Computed values

optB88-vdW//rev-vdW-DF2 predicts that CH3N(CH)CH2CN(CH)CH3* → CH3N(C)CH2CN(CH)CH3* + H* on Co(0001) (remark: the same calculation in rev-vdW-DF2 missed its lab check; the program warned about an electronic state) has an intrinsic activation energy of the surface step, from the adsorbed reactant of 0.18 eV.